Calculated properties

Task: estimate the r²SCAN with HSE06 band edges result for $\mathrm{H_{i}}$ in SrLaMgTaO$_6$ (Pc) (at the defect's most favorable μ limit).
Answer: formation energy with Fermi level in mid gap 1.24 eV

Task: estimate the r²SCAN+rVV10 with HSE06 band edges result for $\mathrm{V_{Sb}}$ in Ga$_4$SnSb$_2$Se (I-42m) (at the defect's most favorable μ limit).
Answer: formation energy with Fermi level in mid gap 1.92 eV

Q: What does r²SCAN+rVV10 with HSE06 band edges give for Eu on Pt's site in 1T-PtS2 (P-3m1) (in the growth that favours it most) (remark: further charges may be stable)?
A: The formation energy with Fermi level in mid gap is 2.67 eV.

Q: What does r²SCAN with HSE06 band edges give for $\mathrm{La_{Ca}}$ in CaAl$_2$SiO$_6$ (Cc) (at the defect's most favorable μ limit)?
A: The formation energy with Fermi level in mid gap is -0.42 eV.

Q: What does r²SCAN+rVV10 with HSE06 band edges give for $\mathrm{V_{As}}$ in InAl$_2$As$_3$ (Cc) (4a site, fractional coordinates 0.14, 0.09, 0.39, growth limit where the defect forms most readily)?
A: The formation energy with Fermi level in mid gap is 2.67 eV.

Q: What does r²SCAN with HSE06 band edges give for Cl on S's site in FeSbS (P21/c) (in the growth that favours it most)?
A: The formation energy with Fermi level in mid gap is 1.56 eV.

Task: estimate the r²SCAN with HSE06 band edges result for $\mathrm{Ge_{Si}}$ in NaSi (C2/c) (8f site at (0.06, 0.2, 0.69), most favorable growth conditions for the defect).
Answer: formation energy with Fermi level in mid gap 0.03 eV

Q: What does r²SCAN with HSE06 band edges give for $\mathrm{V_{S}}$ in Cu$_2$CdSnSe$_3$S (Cm) (at the defect's most favorable μ limit) (remark: further charges may be stable)?
A: The formation energy with Fermi level in mid gap is 1.08 eV.

Q: What does r²SCAN with HSE06 band edges give for $\mathrm{Mg_{In}}$ in InAl$_2$P$_3$ (Cc) (at the defect's most favorable μ limit)?
A: The formation energy with Fermi level in mid gap is 0.49 eV.

Q: What does r²SCAN with HSE06 band edges give for interstitial Mg in Bi6MgO8(SO4)2 (C2) (in the growth that favours it most) (remark: further charges may be stable)?
A: The formation energy with Fermi level in mid gap is 2.01 eV.

Q: What does r²SCAN with HSE06 band edges give for Ti vacancy in Ba4Ti3O10 (Fmm2) (site 8c at 0 0.14 0.49, in the growth that favours it most) (remark: further charges may be stable)?
A: The formation energy with Fermi level in mid gap is 2.19 eV.

Q: What does r²SCAN+rVV10 with HSE06 band edges give for $\mathrm{Mg_{Cu}}$ in BaCuScTe$_2$Se (Cmcm) (at the defect's most favorable μ limit) (remark: further charges may be stable)?
A: The formation energy with Fermi level in mid gap is 0.65 eV.